DFT results

diiron silicide (Fe₂Si) (P-3m1, No. 164) (biaxial ε∥ = +1%, (0001) plane) was studied in LDA, where its volume equals 10.2 Å³ per atom.

Within PBEsol, AuW₃ (Pm-3n, No. 223) is found to have a volume of 15.8 Å³ per atom.